Relaxed structures from a DFT study of Fe at the coincidence interface of Ru(0001) with Ti-terminated TiN(111)

They can include metastable forms and reference structures, such as a clean host or a free molecule. Learned potentials proposed many of the starting structures, and made any amorphous part.

A slab (FeN39Ru96Ti52, net moment 8.7 μB), relaxed in r2SCAN with the first 42 atoms held:
188
Lattice="10.8172 0 0 -5.4086 9.368 0 0 0 33.02" pbc="T T F"
N 9.146 0.509 12.517
N 1.241 1.209 12.483
N 4.123 1.935 12.506
N 7.038 2.648 12.53
N -0.829 3.342 12.506
N 2.091 4.081 12.517
N 4.997 4.837 12.53
N -2.904 5.509 12.53
N 5.836 7.718 12.506
N -2.106 8.404 12.517
N 0.021 6.216 12.559
N 2.923 7.017 12.559
N 0.777 9.129 12.559
Ti 0.005 0.037 13.664
Ti 2.873 0.724 13.664
Ti 5.772 1.468 13.702
Ti 8.705 2.208 13.712
Ti 0.844 2.865 13.664
Ti 3.782 3.613 13.712
Ti 6.649 4.331 13.696
Ti -1.25 5.003 13.702
Ti 1.758 5.74 13.688
Ti 4.608 6.523 13.702
Ti -3.357 7.173 13.712
Ti -0.503 7.863 13.688
Ti 2.466 8.76 13.688
Ru 1.241 1.209 15.93
Ru 3.972 1.2 15.915
Ru 6.758 1.179 15.923
Ru 9.415 1.167 15.922
Ru 2.525 3.518 15.922
Ru 5.323 3.512 15.897
Ru -0.117 3.578 15.915
Ru 8.022 3.593 15.897
Ru 3.865 5.813 15.923
Ru 6.602 5.89 15.897
Ru -1.492 6.002 15.923
Ru 5.276 8.216 15.915
Ru -2.811 8.309 15.922
Ru 1.175 5.907 16.024
Ru 2.613 8.171 16.024
Ru -0.067 8.285 16.024
Fe -0.008 6.263 4.614
Ti 10.808 0.004 6.488
Ti 2.912 0.721 6.5
Ti 5.817 1.435 6.5
Ti 8.734 2.176 6.499
Ti 0.818 2.908 6.494
Ti 3.726 3.621 6.499
Ti 6.662 4.337 6.497
Ti -1.233 5.074 6.515
Ti 1.628 5.784 6.519
Ti 4.559 6.494 6.5
Ti -3.318 7.208 6.492
Ti -0.416 7.905 6.521
Ti 2.476 8.642 6.497
N 4.563 0.262 7.625
N 7.482 0.965 7.612
N -0.422 1.689 7.608
N 2.486 2.409 7.606
N 5.4 3.132 7.605
N 8.303 3.836 7.621
N 0.41 4.572 7.639
N 3.338 5.294 7.625
N 6.236 6.018 7.608
N -1.669 6.731 7.641
N 1.242 7.454 7.644
N 4.15 8.178 7.613
N -3.752 8.891 7.607
Ti 9.142 0.491 8.819
Ti 1.241 1.21 8.812
Ti 4.15 1.934 8.826
Ti 7.059 2.643 8.825
Ti -0.846 3.366 8.832
Ti 2.086 4.094 8.83
Ti 4.994 4.816 8.825
Ti -2.921 5.522 8.83
Ti 2.913 6.973 8.838
Ti 5.818 7.695 8.821
Ti -2.089 8.42 8.83
Ti 0.818 9.14 8.839
Ti -0.003 6.252 8.868
N 10.809 0.006 10.064
N 2.904 0.732 10.067
N 5.81 1.452 10.082
N 8.72 2.162 10.073
N 0.824 2.892 10.067
N 3.741 3.62 10.075
N 6.649 4.329 10.079
N -1.256 5.043 10.086
N 1.664 5.776 10.095
N 4.578 6.498 10.08
N -3.329 7.209 10.073
N -0.423 7.934 10.095
N 2.484 8.655 10.087
Ti 4.564 0.242 11.331
Ti 7.469 0.97 11.331
Ti -0.427 1.68 11.32
Ti 2.483 2.417 11.321
Ti 5.387 3.137 11.32
Ti 8.314 3.836 11.321
Ti 0.417 4.568 11.335
Ti 3.329 5.303 11.329
Ti 6.245 6.023 11.323
Ti -1.668 6.721 11.333
Ti 4.15 8.184 11.332
Ti -3.743 8.894 11.321
Ti 1.242 7.455 11.362
Ru -0.113 2.002 18.044
Ru 2.601 1.983 18.045
Ru 6.647 4.332 18.031
Ru -4.181 9.01 18.045
Ru 5.324 1.984 18.056
Ru 8.02 2.008 18.055
Ru 1.228 4.332 18.074
Ru 3.948 4.305 18.056
Ru -1.475 4.36 18.056
Ru 2.587 6.647 18.111
Ru -2.844 6.682 18.056
Ru -0.136 6.691 18.111
Ru 5.274 6.652 18.056
Ru -1.461 9.025 18.073
Ru 1.264 9.026 18.11
Ru 3.949 9.007 18.073
Ru 1.239 1.209 20.157
Ru 3.947 1.216 20.169
Ru 6.659 1.222 20.175
Ru 9.357 1.213 20.168
Ru 2.592 3.543 20.168
Ru 5.301 3.547 20.166
Ru -0.122 3.551 20.169
Ru 7.999 3.558 20.166
Ru -1.484 5.896 20.176
Ru 1.231 5.887 20.196
Ru 3.949 5.875 20.176
Ru 6.641 5.889 20.166
Ru -2.825 8.238 20.168
Ru -0.115 8.245 20.196
Ru 2.6 8.231 20.196
Ru 5.299 8.227 20.169
Ru -0.113 1.991 22.329
Ru 2.588 1.988 22.329
Ru 5.294 1.99 22.333
Ru 8.002 1.992 22.333
Ru -1.468 4.334 22.333
Ru 1.236 4.329 22.33
Ru 3.94 4.328 22.333
Ru 6.645 4.333 22.321
Ru -2.824 6.678 22.333
Ru -0.118 6.674 22.333
Ru 2.59 6.672 22.333
Ru 5.292 6.674 22.333
Ru -4.174 9.019 22.329
Ru -1.471 9.019 22.33
Ru 1.238 9.019 22.333
Ru 3.945 9.018 22.33
Ru 1.236 1.21 24.47
Ru 3.94 1.21 24.47
Ru 6.645 1.211 24.467
Ru 9.35 1.209 24.469
Ru -0.116 3.55 24.47
Ru 2.588 3.551 24.469
Ru 5.294 3.552 24.467
Ru 7.996 3.552 24.467
Ru -1.47 5.893 24.467
Ru 1.236 5.892 24.472
Ru 3.942 5.893 24.467
Ru 6.645 5.892 24.467
Ru -2.82 8.237 24.469
Ru -0.117 8.236 24.472
Ru 2.59 8.236 24.472
Ru 5.294 8.236 24.47
Ru -0.117 1.99 26.514
Ru 2.59 1.992 26.514
Ru 5.295 1.993 26.515
Ru 7.998 1.992 26.515
Ru -1.47 4.332 26.515
Ru 1.236 4.333 26.513
Ru 3.943 4.332 26.515
Ru 6.646 4.333 26.514
Ru -2.82 6.673 26.515
Ru -0.116 6.676 26.513
Ru 2.588 6.672 26.513
Ru 5.296 6.673 26.515
Ru -4.17 9.015 26.514
Ru -1.467 9.017 26.513
Ru 1.24 9.016 26.513
Ru 3.942 9.016 26.513

A slab (FeN39Ru96Ti52, net moment 4.7 μB), relaxed in r2SCAN with the first 42 atoms held:
188
Lattice="10.8172 0 0 -5.4086 9.368 0 0 0 33.02" pbc="T T F"
N 9.146 0.509 12.517
N 1.241 1.209 12.483
N 4.123 1.935 12.506
N 7.038 2.648 12.53
N -0.829 3.342 12.506
N 2.091 4.081 12.517
N 4.997 4.837 12.53
N -2.904 5.509 12.53
N 5.836 7.718 12.506
N -2.106 8.404 12.517
N 0.021 6.216 12.559
N 2.923 7.017 12.559
N 0.777 9.129 12.559
Ti 0.005 0.037 13.664
Ti 2.873 0.724 13.664
Ti 5.772 1.468 13.702
Ti 8.705 2.208 13.712
Ti 0.844 2.865 13.664
Ti 3.782 3.613 13.712
Ti 6.649 4.331 13.696
Ti -1.25 5.003 13.702
Ti 1.758 5.74 13.688
Ti 4.608 6.523 13.702
Ti -3.357 7.173 13.712
Ti -0.503 7.863 13.688
Ti 2.466 8.76 13.688
Ru 1.241 1.209 15.93
Ru 3.972 1.2 15.915
Ru 6.758 1.179 15.923
Ru 9.415 1.167 15.922
Ru 2.525 3.518 15.922
Ru 5.323 3.512 15.897
Ru -0.117 3.578 15.915
Ru 8.022 3.593 15.897
Ru 3.865 5.813 15.923
Ru 6.602 5.89 15.897
Ru -1.492 6.002 15.923
Ru 5.276 8.216 15.915
Ru -2.811 8.309 15.922
Ru 1.175 5.907 16.024
Ru 2.613 8.171 16.024
Ru -0.067 8.285 16.024
Fe -0.002 6.259 4.611
Ti 10.809 0.005 6.501
Ti 2.906 0.727 6.497
Ti 5.818 1.446 6.497
Ti 8.731 2.168 6.496
Ti 0.819 2.901 6.489
Ti 3.736 3.614 6.497
Ti 6.651 4.333 6.495
Ti -1.226 5.083 6.509
Ti 1.616 5.785 6.514
Ti 4.566 6.495 6.497
Ti -3.325 7.211 6.487
Ti -0.411 7.895 6.514
Ti 2.481 8.646 6.492
N 4.565 0.262 7.619
N 7.479 0.965 7.613
N -0.423 1.689 7.61
N 2.487 2.413 7.607
N 5.4 3.132 7.611
N 8.303 3.837 7.615
N 0.41 4.568 7.644
N 3.337 5.292 7.62
N 6.238 6.015 7.609
N -1.672 6.732 7.644
N 1.244 7.457 7.648
N 4.151 8.176 7.615
N -3.751 8.892 7.609
Ti 9.14 0.49 8.822
Ti 1.241 1.211 8.815
Ti 4.15 1.935 8.825
Ti 7.058 2.643 8.824
Ti -0.842 3.366 8.828
Ti 2.084 4.092 8.827
Ti 4.995 4.814 8.823
Ti -2.921 5.525 8.827
Ti 2.911 6.976 8.835
Ti 5.818 7.694 8.824
Ti -2.091 8.417 8.826
Ti 0.82 9.139 8.835
Ti -0.003 6.252 8.876
N 10.809 0.006 10.065
N 2.905 0.732 10.066
N 5.809 1.45 10.08
N 8.72 2.163 10.072
N 0.824 2.891 10.066
N 3.74 3.621 10.074
N 6.65 4.329 10.077
N -1.257 5.044 10.085
N 1.664 5.775 10.094
N 4.576 6.497 10.078
N -3.33 7.209 10.072
N -0.422 7.934 10.094
N 2.484 8.656 10.087
Ti 4.564 0.241 11.331
Ti 7.469 0.97 11.332
Ti -0.428 1.679 11.321
Ti 2.483 2.417 11.322
Ti 5.387 3.137 11.322
Ti 8.315 3.836 11.321
Ti 0.417 4.568 11.336
Ti 3.328 5.304 11.329
Ti 6.245 6.023 11.324
Ti -1.668 6.721 11.334
Ti 4.151 8.183 11.333
Ti -3.743 8.895 11.322
Ti 1.242 7.455 11.362
Ru -0.113 2.002 18.044
Ru 2.601 1.983 18.045
Ru 6.647 4.332 18.031
Ru -4.182 9.01 18.045
Ru 5.324 1.984 18.056
Ru 8.02 2.008 18.056
Ru 1.228 4.332 18.074
Ru 3.948 4.305 18.056
Ru -1.475 4.361 18.056
Ru 2.587 6.647 18.111
Ru -2.844 6.682 18.056
Ru -0.136 6.691 18.111
Ru 5.274 6.652 18.056
Ru -1.461 9.025 18.073
Ru 1.264 9.026 18.11
Ru 3.949 9.007 18.073
Ru 1.239 1.209 20.157
Ru 3.947 1.216 20.169
Ru 6.659 1.222 20.175
Ru 9.357 1.213 20.168
Ru 2.592 3.543 20.168
Ru 5.301 3.547 20.166
Ru -0.122 3.551 20.169
Ru 7.999 3.557 20.166
Ru -1.484 5.896 20.176
Ru 1.231 5.887 20.196
Ru 3.949 5.875 20.176
Ru 6.641 5.889 20.166
Ru -2.825 8.238 20.168
Ru -0.115 8.245 20.196
Ru 2.6 8.231 20.196
Ru 5.299 8.227 20.169
Ru -0.113 1.991 22.329
Ru 2.588 1.988 22.329
Ru 5.294 1.99 22.333
Ru 8.002 1.992 22.333
Ru -1.468 4.334 22.333
Ru 1.236 4.329 22.33
Ru 3.94 4.328 22.333
Ru 6.645 4.333 22.321
Ru -2.824 6.677 22.333
Ru -0.118 6.674 22.333
Ru 2.59 6.672 22.333
Ru 5.292 6.674 22.333
Ru -4.174 9.019 22.329
Ru -1.471 9.019 22.33
Ru 1.238 9.019 22.333
Ru 3.945 9.018 22.33
Ru 1.236 1.209 24.47
Ru 3.94 1.21 24.47
Ru 6.645 1.211 24.467
Ru 9.35 1.209 24.469
Ru -0.116 3.55 24.469
Ru 2.588 3.551 24.469
Ru 5.294 3.552 24.467
Ru 7.996 3.552 24.468
Ru -1.47 5.893 24.467
Ru 1.236 5.892 24.472
Ru 3.942 5.893 24.467
Ru 6.645 5.892 24.467
Ru -2.82 8.237 24.469
Ru -0.117 8.236 24.472
Ru 2.59 8.236 24.472
Ru 5.294 8.236 24.47
Ru -0.116 1.99 26.514
Ru 2.59 1.992 26.514
Ru 5.295 1.993 26.515
Ru 7.997 1.992 26.515
Ru -1.47 4.332 26.515
Ru 1.236 4.333 26.513
Ru 3.943 4.332 26.515
Ru 6.646 4.333 26.514
Ru -2.82 6.673 26.515
Ru -0.116 6.676 26.513
Ru 2.588 6.672 26.513
Ru 5.296 6.673 26.515
Ru -4.17 9.015 26.514
Ru -1.466 9.017 26.513
Ru 1.24 9.016 26.513
Ru 3.942 9.016 26.513
